Calculated properties

At the ωB97M-V//ωB97X-D3(BJ) level, the gas-phase ion-pair formation e⁻ + Co(C2Me2)(CO)2(NO) → Co(C2Me2)(CO)(NO)⁻ + CO⁺ + e⁻ (C2Me2: 2-butyne) (remark: not checked against measurements; the double hybrid and the other functionals disagree; spin-contaminated) shows a 0 K thermochemical threshold energy of 14.15 eV.
According to B2GP-PLYP-D3(BJ)//ωB97X-D3(BJ), the gas-phase dissociative ionization e⁻ + V(OH)(OEt)3 → V(OH)(OEt)2 + OEt⁺ (rearranged) + 2 e⁻ (remark: not checked against measurements) has a 0 K thermochemical threshold energy of 9.98 eV.
According to B2GP-PLYP-D3(BJ)//ωB97X-D3(BJ), the gas-phase dissociative ionization e⁻ + NbCl5(NHMe2) → NbCl4(NHMe2)⁺ + Cl + 2 e⁻ (remark: not checked against measurements) has a 0 K thermochemical threshold energy of 10.09 eV.
According to B2GP-PLYP-D3(BJ)//ωB97X-D3(BJ), the gas-phase dissociative electron attachment e⁻ + VHEt3 → VHEt2⁻ (rearranged) + C2H5 (remark: not checked against measurements) has a 0 K thermochemical threshold energy of 1.10 eV.
According to B2GP-PLYP-D3(BJ)//ωB97X-D3(BJ), the gas-phase dissociative ionization e⁻ + PMe2(OiPr) → PMe2⁺ + OiPr + 2 e⁻ (remark: not checked against measurements) has a 0 K thermochemical threshold energy of 11.58 eV.
According to CCSD(T)//ωB97X-D3(BJ), the gas-phase dissociative ionization e⁻ + Hf(NMe2)(OEt) → Hf(NMe2) + OEt⁺ (rearranged) + 2 e⁻ (remark: not checked against measurements) has a 0 K thermochemical threshold energy of 11.60 eV.
At the B2GP-PLYP-D3(BJ)//ωB97X-D3(BJ) level, the gas-phase dissociative electron attachment e⁻ + AsMe2(NiPr2) → AsMe(NiPr2)⁻ + CH3 (remark: not checked against measurements) shows a 0 K thermochemical threshold energy of 1.82 eV.
According to B2GP-PLYP-D3(BJ)//ωB97X-D3(BJ), the gas-phase dissociative ionization e⁻ + BMe2(acac) → BMe2 + acac⁺ (rearranged) + 2 e⁻ (acac: acetylacetonato) (remark: not checked against measurements) has a 0 K thermochemical threshold energy of 13.96 eV.